* monoclinic Sr2CuP2O8 (C2/m): PBEsol+DMFT largest lasting magnetic moment of any d shell in the paramagnetic regime 0.857 μB, largest unscreened (instantaneous) d-shell local moment 0.937 μB
* BaVAsO6 (P312): PBEsol+DMFT largest lasting magnetic moment of any d shell in the paramagnetic regime 0.000 μB, largest unscreened (instantaneous) d-shell local moment 1.429 μB
* hexagonal ordered Mn2Ga0.5Al0.5N (P-6m2): PBEsol+DMFT largest lasting magnetic moment of any d shell in the paramagnetic regime 1.780 μB, largest unscreened (instantaneous) d-shell local moment 2.546 μB
* TiHfIn (P4/nmm), on the lattice of ScHfIn: PBEsol+DMFT largest lasting magnetic moment of any d shell in the paramagnetic regime 0.316 μB, largest unscreened (instantaneous) d-shell local moment 1.675 μB, ratio of the quasiparticle effective mass to the band mass 1.194
* trigonal CoMn (P-3m1): PBEsol+DMFT largest lasting magnetic moment of any d shell in the paramagnetic regime 2.838 μB, largest unscreened (instantaneous) d-shell local moment 3.194 μB
* MoCrSb4 (Cm), -1.2% biaxial strain in the (001) plane: PBEsol+DMFT largest lasting magnetic moment of any d shell in the paramagnetic regime 2.272 μB, largest unscreened (instantaneous) d-shell local moment 2.916 μB
* tetragonal Hf5MoCo4 (P4/mmm), +3% shear strain between [100] and [001]: PBEsol+DMFT largest lasting magnetic moment of any d shell in the paramagnetic regime 0.516 μB, largest unscreened (instantaneous) d-shell local moment 1.745 μB, ratio of the quasiparticle effective mass to the band mass 1.633
* MnNi5Ga4 (P4/mmm), at 5 GPa: PBEsol+DMFT largest lasting magnetic moment of any d shell in the paramagnetic regime 3.556 μB, largest unscreened (instantaneous) d-shell local moment 3.705 μB
* tetragonal MnCuCo4Sn2 (P4/mmm), -0.75% biaxial strain in the (001) plane: PBEsol+DMFT largest lasting magnetic moment of any d shell in the paramagnetic regime 3.252 μB, largest unscreened (instantaneous) d-shell local moment 3.463 μB
* monoclinic HfMoSn2Se8 (C2/m): PBEsol+DMFT largest lasting magnetic moment of any d shell in the paramagnetic regime 1.293 μB, largest unscreened (instantaneous) d-shell local moment 2.149 μB, ratio of the quasiparticle effective mass to the band mass 1.920
* monoclinic Rb4CuAu3O8 (Cm), at 1.5 GPa: PBEsol+DMFT largest lasting magnetic moment of any d shell in the paramagnetic regime 0.000 μB, largest unscreened (instantaneous) d-shell local moment 0.827 μB
* Li14Mn2O9 (P-3), +3% biaxial strain in the (0001) plane: PBEsol+DMFT largest lasting magnetic moment of any d shell in the paramagnetic regime 4.770 μB, largest unscreened (instantaneous) d-shell local moment 4.794 μB